Calculated properties

With SevenNet-0 (machine-learned potential), we obtain for Hg2BiI (space group P3m1) a single-crystal elastic constant C11 of 15.42 GPa, a single-crystal elastic constant C12 of 23.70 GPa, a single-crystal elastic constant C13 of 24.98 GPa, a single-crystal elastic constant C33 of 45.23 GPa and a single-crystal elastic constant C44 of -6.59 GPa.